compound  case  theory  remark  result
AlMe3 adsorbed on 4H-SiC(0001), with one OH on each top Si atom  molecularly adsorbed at 1.02 per nm²  HSE06-D3//r2SCAN+rVV10  not checked against measurements; an idealized termination  E(adsorbate/surface) − E(surface) − ½E(Al2Me6) -0.29 eV
a-InZnO (In:Zn = 1:3)  O atom (bonded to 2 In and 2 Zn at 1.95 to 2.20 Å), defect-free, melt-quenched sample 1  HSE06 on r2SCAN geometries  such values missed their lab check; a learned potential made the glass  electric quadrupole coupling constant C_Q of the O-17 nucleus 2.90 MHz